Computed values

When ordered TiGe<sub>0.5</sub>Si<sub>1.5</sub> (C222<sub>1</sub>) is calculated with isotropic Eliashberg theory in r²SCAN, the superconducting temperature by isotropic Eliashberg theory in r2SCAN, with any correction for spin-orbit coupling is 0.0 K.